First-principles data

WTiIr2O8 [Immm] by PBEsol+U => density of electronic states g(E) within roughly 0.4 eV on either side of the Fermi level 0.312 states/eV per atom